compound	symmetry	case	theory	result
ordered Ge0.25Sn0.625Si0.125	Cmm2	-3% biaxial strain in the (001) plane	SevenNet-0 (machine-learned potential)	minimum optical phonon frequency ω_min at the Γ point (imaginary modes negative) 29.22 1/cm
Ge4Ni2VZr	P4mm	-	MACE-MPA-0 (machine-learned potential)	average volume per atom 15.3 A^3/atom
Nb5S6Ta	P-31m	-	PBEsol	average DOS within approximately ±0.4 eV of the Fermi level 0.595 states/eV per atom; highest zone-center phonon frequency of the computed cell 396.5 1/cm; mixing energy relative to NbS and TaS in the P63/mmc structure -2.194 meV atom⁻¹
Sc2HfRu3Si3	Amm2	-	HSE06	average DOS within approximately ±0.2 eV of the Fermi level 0.186 states/eV per atom